First-principles data

| Compound | Space group | Case | Method | Remark | Result | observed |
|---|---|---|---|---|---|---|
| Ru2GeSi | P21 | (100) surface, 9.6 Å film | DFT-PBEsol | doubtful: it includes the strain energy of another functional's geometry | surface energy 2.07 J/m² | - |
| In4TeSe2S | P3m1 | neutral Se_{In} defect (site 3 of 4), supercell of 32 atoms | PBE+D3(BJ) | - | calculated widest gap near the Fermi level 0.399 eV; calculated gap between filled and empty levels 0.000 eV | - |
| FePdAs2Se2 | P2_1 | (100) surface, thickness t = 11.7 Å | MACE-MPA-0 (machine-learned potential) | - | surface energy 0.67 J/m² | - |
| A15 Nb3Ge | Pm-3n | Ga substituting for Ge, 12.5% Ga | DFT-r2SCAN | - | density of states within about 0.4 eV of the Fermi level 1.049 states/eV per atom | - |
| Sn2SeSTe2 | - | atomically thin sheet | r2SCAN+D3(BJ) | doubtful: it includes the strain energy of another functional's geometry | formation energy -0.22 eV per atom | - |
| palladium tetrafluoride | I4_1md | (100) surface, thickness t = 6.6 Å | DFT-PBEsol | doubtful: the gap is so narrow that the bands may be crossed or inverted | calculated band gap 0.14 eV | - |
| HfTiNbN3 | I4mm | (110) surface, 6.6 Å film | MACE-MPA-0 (machine-learned potential) | - | surface energy 1.25 J/m² | - |
| lanthanum titanium trioxide | I4/mcm | - | DFT-HSE06 | - | calculated band gap 0.00 eV | LaTiO3 (phase not stated): band gap 0.2 eV (antiferromagnetic insulating state, below 125 K) |